{"compound": "rutile TiO2", "space_group": "P42/mnm", "system": "-0.75% biaxial strain in the (001) plane", "method": "DFT-PBE", "theoretical smallest direct gap [eV]": 1.811, "experiment": "unstrained TiO2 (rutile, P42/mnm): smallest direct gap = 3.2 eV"}
{"compound": "CaCdAsBr", "space_group": "Pmm2", "method": "DFT-PBE", "theoretical smallest direct gap [eV]": 1.469}
{"compound": "Al4PAs2Sb", "space_group": "Pmm2", "system": "+1% uniaxial strain along [001], other dimensions held", "method": "HSE06@PBE", "theoretical smallest direct gap [eV]": 1.631}
{"compound": "Ga2SeS", "system": "two-dimensional structure", "method": "DFT-PBE", "theoretical smallest direct gap [eV]": 2.133}
{"compound": "KLiO8I2", "space_group": "R-3m", "method": "GLLB-SC", "theoretical smallest direct gap [eV]": 4.839}
{"compound": "Ge4ScBi3Te10", "space_group": "Pm", "system": "-0.75% biaxial strain in the (001) plane", "method": "r2SCANh", "remark": "doubtful: the step to a band edge, which was taken from another method's bands, may not hold here", "theoretical smallest direct gap [eV]": 1.084}
{"compound": "GeBi3SbSe7", "space_group": "P3m1", "method": "PBE0@PBE", "remark": "doubtful: the step to a band edge, which was taken from another method's bands, may not hold here", "theoretical smallest direct gap [eV]": 0.969}
{"compound": "Mo2SSe3", "space_group": "P3m1", "system": "+2.4% uniaxial strain along [0001]", "method": "GFN1-xTB (tight binding)", "remark": "doubtful: it relaxed to a cell whose proportions differ from the given one's by over 8%", "theoretical smallest direct gap [eV]": 0.498}
{"compound": "CuInC2O6", "space_group": "R-3", "method": "DFT-HSE06", "theoretical smallest direct gap [eV]": 2.095}
{"compound": "8H-ZnS", "system": "+1% biaxial strain in the (0001) plane", "method": "HSE06@PBE", "theoretical smallest direct gap [eV]": 3.300, "experiment": "unstrained ZnS (8H, P63mc): band gap = 3.83 eV"}
{"compound": "MgHg2S3", "space_group": "Pmn21", "method": "HSE06@PBE", "theoretical smallest direct gap [eV]": 1.205}
{"compound": "PbHgTe2", "space_group": "R3m", "system": "+3.6% biaxial strain in the (0001) plane", "method": "PBE+D3(BJ)", "theoretical smallest direct gap [eV]": 0.560}